Computed values

CdGeN2 (R3m), +2% biaxial strain in the (0001) plane; DFT-PBE; lattice parameter along the a axis 3.416 Å; c 17.22 Å; crystallographic density D_x 6.100 g/cc; ⟨d_NN⟩ 1.960 Å; minimum distance from N to its nearest neighbors 1.778 Å; largest N–ligand distance in the first coordination shell 2.312 Å
AlB3N4 (Imm2), at 1 GPa; PBE+D3(BJ); lattice parameter along the a axis 2.635 Å; lattice parameter b 12.87 Å; c 4.701 Å; crystallographic density D_x 2.406 g/cc; ⟨d_NN⟩ 1.498 Å; minimum distance from B to its nearest neighbors 1.365 Å
GaCu2ScO4 (P-3m1); DFT-PBE; lattice parameter along the a axis 3.139 Å; c 11.53 Å; crystallographic density D_x 5.161 g/cc; ⟨d_NN⟩ 1.911 Å
MoSe2 (Pa-3), at 3 GPa; DFT-PBEsol; lattice parameter along the a axis 6.139 Å; crystallographic density D_x 7.290 g/cc; ⟨d_NN⟩ 2.535 Å; average nearest-neighbor distance at the 6-coordinate Mo site 2.535 Å [observed: MoSe2 (2H, P63/mmc) at ambient pressure: density = 6.9 g/cm³]
WTiHf2O8 (Pmmm), +0.8% uniaxial strain along [100]; DFT-PBEsol; lattice parameter along the a axis 3.093 Å; lattice parameter b 6.689 Å; c 6.769 Å; crystallographic density D_x 8.498 g/cc; ⟨d_NN⟩ 2.018 Å; minimum distance from O to its nearest neighbors 1.991 Å
BiSbSe3, two-dimensional structure; DFT-PBEsol; lattice parameter along the a axis 4.053 Å; ⟨d_NN⟩ 2.846 Å; distance between the outermost atomic planes 6.919 Å
InS (I4/mcm); DFT (LDA); lattice parameter along the a axis 7.572 Å; c 6.479 Å; crystallographic density D_x 5.252 g/cc; ⟨d_NN⟩ 2.664 Å; minimum distance from S to its nearest neighbors 2.475 Å; largest S–ligand distance in the first coordination shell 2.475 Å [observed: InS (Pnnm): density = 5.18 g/cm³]
Pb2NbZrO6 (P4/mmm), -1.5% biaxial strain in the (001) plane; DFT-PBE; lattice parameter along the a axis 4.074 Å; c 8.368 Å; crystallographic density D_x 8.305 g/cc; ⟨d_NN⟩ 2.206 Å; minimum distance from O to its nearest neighbors 2.037 Å; largest O–ligand distance in the first coordination shell 2.145 Å